Q: What does LAK on r²SCAN geometries give for an O atom (bonded to 3 In and 1 Ga at 2.13 to 2.20 Å) in amorphous In-Ga-Zn-O (In:Ga:Zn = 5:1:3) (undefected host, quenched structure no. 4) (remark: such values missed their lab check; a learned potential made the glass)?
A: The ¹⁷O quadrupolar coupling constant C_Q is -1.67 MHz.

Q: What does a mean-field microkinetic model on rev-vdW-DF2 (worse than guessing on published processes) give for three-step thermal ALD of RhAl with Rh(CH₂CHCH₂)₃, Al(CH₃)₃ and H₂ pulses, in that order, on RhAl(110) with mixed Al–Rh termination (doses: 10 Pa for 2 s then 100 Pa for 10 s then 100 Pa for 10 s, with 5 s purges) (remark: this model missed its lab check; the model has no sink for the precursor's carbon, so any that stays limits growth; growth, off the film's composition; the co-reactant alone keeps depositing its own metal)?
A: The net areal density of Al atoms added per cycle at 400 °C is 15 atoms/nm² and the net areal density of Rh atoms added per cycle at 400 °C is 0.95 atoms/nm².

Q: What does scalar-relativistic CCSD(T) give for a pair of neutral Na and Fe atoms in vacuum (lowest electronic state found, relative to the separated-atom limit) (remark: not checked against measurements)?
A: The potential energy of interaction with the atoms 1.6 Å apart is 4.290 eV, the potential energy of interaction with the atoms 1.8 Å apart is 1.963 eV, the potential energy of interaction with the atoms 2 Å apart is 0.795 eV, the potential energy of interaction with the atoms 2.2 Å apart is 0.196 eV and the potential energy of interaction with the atoms 2.4 Å apart is -0.077 eV.

Q: What does HSE06-D3(BJ) on r²SCAN+rVV10 geometries give for a bilayer of WSSe (S-W-Se from the bottom) on MoSSe (Se-Mo-S from the bottom) midway between AbA BcB and AbA CaC stacking (stacking order: bottom → top, anions: uppercase, in-plane lattices: strained to match) (remark: not checked against measurements; sensitive to the layer spacing, which this method didn't relax)?
A: The relative stacking energy (AbA BcB set to zero) is 24.66 meV per unit cell.

Task: estimate the PBEsol + Landauer transport result for the hcp-Ru(0001)/fcc-Rh(111) heterointerface (the lowest in energy of 3 small samples, listed from the bottom up, strained by up to 0.3%, close-packed rows parallel, with about 50% of the atoms exchanged at random between the two interfacial planes) (remark: the same calculation in r2SCAN missed its lab check on sharp joins of pure metals; the mixing is imposed, and needn't be stable).
Answer: specific resistance 0.306 fΩ m², R̄ (incident from bottom Ru) 28.7 %, mean reflection coefficient for electrons arriving from the top Rh layer 44.9 % and Landauer conductance per unit area 1.203 ×10¹⁵ S/m²

Task: estimate the RPBE//r²SCAN+rVV10 result for the reaction OH(surface) + HF(g) → F(surface) + H2O(g) on (010)-oriented β-Ga₂O₃ with a hydroxylated surface (5.8 terminal and 5.8 bridging OH/nm² before exchange) on which fluorine has displaced 8.7 OH/nm² (surface area of 1.37 nm² per cell) (remark: not checked against measurements; a rebuilt layer, which a real surface needn't reach).
Answer: mean energy of reaction for building up this coverage from zero -0.30 eV and mean differential reaction energy over the coverage step from 5.8 per nm² to this coverage -0.16 eV

Q: What does HISS give for near-interface O vacancy in Al₂O₃/Al₀.₂₅Ga₀.₇₅N(0001) (amorphous Al₂O₃ on Al₀.₂₅Ga₀.₇₅N(000-1) (N face), interface no. 2, 1.1 Å from the interface into the Al₂O₃, site with 3 Al nearest neighbours) (remark: one site in one model; a metastable level in HSE06; a nearby site is lower; a lower state of another sort isn't counted; the defect moves or rebonds away from this site; a lower structure may be missing; the same calculation in HSE06 missed its lab check)?
A: The ε(+2/+1) − E_VBM, Al₀.₂₅Ga₀.₇₅N is 2.30 eV.

Q: What does transition-state theory on ωB97M-V//r²SCAN+rVV10 give for the reaction [C2H3O2]* + Hf(NMe2)4 → NMe2* + [C2H3O2]Hf(NMe2)3 (Hf(NMe2)4 = tetrakis(dimethylamido)hafnium) at a full inhibitor layer of acetic acid (bound by AcOH + OH* → C2H3O2* + H2O; 0.7 per nm²) on methylated amorphous SiO2 (a model of SiOCH), with 2.8 Si-CH3 and 1.4 OH per nm² (1.45 nm² cell, gas at 10 Pa) (remark: not checked against measurements; a higher saddle may lie on the way; an unconfirmed saddle; one patch of a glass that a learned potential made; the slab may have a lower form; with estimated vibrations)?
A: The lg(k/s⁻¹) for the reaction starting from the adsorbed state, 250 °C is 0.3.

Task: estimate the LAK with a full core hole on r²SCAN geometries result for an O atom (neighbours Ga at 1.88 Å (which has 5 O), Zn at 1.93 Å (5 O), In at 2.13 Å (6 O)) in InGaZnO₄ in the amorphous state (pristine structure from quench run 7, 1 eV line broadening, absolute energy scale set by the measured peak of ZnO) (remark: not checked against measurements; a learned potential made the glass).
Answer: maximum cross-section σ_max of the 1st of 4 O K-edge absorption peaks 0.88 Mb, cross section at the 2nd of 4 maxima in the O K-edge NEXAFS 0.77 Mb, photoabsorption cross-section σ at the 3rd of 4 O K-edge peaks 0.68 Mb and O K-edge XAS intensity at the top of peak 4 of 4 (as a cross section) 0.42 Mb

Task: estimate the r2SCAN meta-GGA result for Ce on Ge's site in zinc-blende GeSi (F-43m).
Answer: d_min(Ce–Si), q = +1 2.76 Å, off-center displacement of Ce (charge state +1) 1.23 Å, d_min(Ce–Si), q = 0 2.75 Å, off-center displacement of Ce (charge state 0) 1.25 Å, d_min(Ce–Si), q = -1 2.76 Å and off-center displacement of Ce (charge state -1) 1.16 Å

Task: estimate the r2SCAN meta-GGA result for interstitially incorporated Ru in amorphous Zr₄₁Si₁₁N₄₈ (inserted into the largest voids, then relaxed, average over sites) (remark: this method missed its lab check; a learned potential made the glass; single hops understate the barrier to diffusion).
Answer: minimum single-hop barrier 1.16 eV and solution energy at the easiest hop's saddle against bulk Ru 1.58 eV

Q: What does r2SCAN meta-GGA give for a Zn atom (bonded to 4 O; 3.52 Å from the defect) at an O vacancy (charge +2; the missing O was bonded to 2 In, 1 Ga and 1 Zn; nearest metals Zn at 1.9 Å, Ga at 2.0 Å, In at 2.4 Å, In at 2.6 Å and Ga at 3.3 Å) in amorphous In-Ga-Zn-O (In:Ga:Zn = 2:1:2) (remark: not checked against measurements; a learned potential made the glass; without the cell's charged background, about 0.2 eV higher per unit of positive charge; with the core hole its sign may differ)?
A: The initial-state Zn 1s core-level shift (CLS) from the mean Zn binding energy in the defect-free film is 0.02 eV and the initial-state Zn 1s core-level shift (CLS) from the same atom's binding energy in the pristine structure is 0.29 eV.

Q: What does HSE06 ΔSCF on r²SCAN+rVV10 geometries give for a C atom (bonded to 3 H and N; one of 8 alike) of intact adsorbed Ti(NMe2)4 on bare MgO(100) surface (adsorbed at an areal density of 0.71/nm²) (remark: not checked against measurements)?
A: The C 1s binding energy shift relative to C bonded to 3 H and N in gas-phase TDMAT is -0.67 eV.

Q: What does PBE0-D3(BJ)/SMD//B3LYP-D4 give for the aqueous-phase Ge-H cleavage reaction between HF and the Ge(SiH₃)(OH)₂-H cluster representing SiGe (3 additional explicit water molecules, 1 M etchant, direct pathway without adduct formation) (remark: this method missed its lab check; a lower path may exist; ωB97M-V's barriers for Ge and SiGe are far above those from measured etch rates)?
A: The activation free energy at 25 °C (largest rise from the reactants or any earlier minimum) is 106.0 kJ/mol and the log10 of the Eyring rate constant per bond (s⁻¹) at 25 °C and 1 M etchant is -5.8.

Q: What does r²SCAN+rVV10 + transition-state theory with a kT/h prefactor give for Si dangling bond back-bonded to one Ge, one O and one Si near the interface of HfO₂/SiO₂ on Si₀.₇₅Ge₀.₂₅(001) pseudomorphically strained to Si (0.6 Å into the Si0.75Ge0.25 from interface 1, the upper (001) face of Si0.75Ge0.25 against SiO2, total charge 0, reaction: Si• + NH3 → Si-NH2 + H) (remark: one path at one site in one model; the bonds that change differ from those named; the released atom ends up bonded, not free; the products have a lower arrangement; not checked against measurements)?
A: The log10(k_reverse [s⁻¹]) at 125 °C, incl. ZPE is 11.0 and the log10(k_reverse [s⁻¹]) at 400 °C, incl. ZPE is 12.0.

Q: What does ωB97X-D3(BJ) give for the transition state for conversion of RhCl₃ and HI into RhCl₂I and HCl by homogeneous vapor-phase protonolysis (along the singlet reaction coordinate)?
A: The length of the developing hydrogen–chlorine bond is 1.99 Å and the H–Cl Mayer bond order (forming bond) is 0.17.